Mo3Si on Si(001), with segregated F was studied in r2SCAN with HSE06 band edges (remark: this method failed its lab check), where its n-type Schottky barrier height equals 0.52 eV and its p-type Schottky barrier height equals 0.60 eV.